Calculated properties

| compound | case | method | remark | result |
|---|---|---|---|---|
| hydroxylated monoclinic ZrO2(-111), with 4.5 bridging OH per nm² | O atom (bonded to N, and to Zr of the surface) of intact adsorbed N2O, coverage 0.75 per nm² | r²SCAN ΔSCF on r²SCAN+rVV10 geometries | not checked against measurements | ΔBE_initial(O 1s) vs. O bonded to N in N₂O(g) 0.47 eV |
| HfO₂/SiO₂ gate stack on Si₀.₇₅Ge₀.₂₅(001) biaxially strained to Si | O atom (bonded to 2 Si at 1.67 Å with an angle of 158°; 1.3 Å from the defect's centre; 0.4 Å into the Si0.75Ge0.25 from the Si0.75Ge0.25/SiO2 interface at the channel's upper face) at a Si vacancy (charge -1; spin moment 1 μB; 1.7 Å into the Si0.75Ge0.25 from the Si0.75Ge0.25/SiO2 interface at the channel's upper face) in a stack | PBEsol ΔSCF on HSE06 geometries | atoms' shifts narrowly missed their lab check; one small model of the interface; the alloy is an ordered stand-in; atoms move off their sites; includes this model's interface dipole | ΔE_IS(O 1s) relative to the mean line in defect-free amorphous SiO₂ on the channel's upper face -0.20 eV; ΔE_FS(O 1s) relative to the mean line in defect-free amorphous SiO₂ on the channel's upper face -1.17 eV |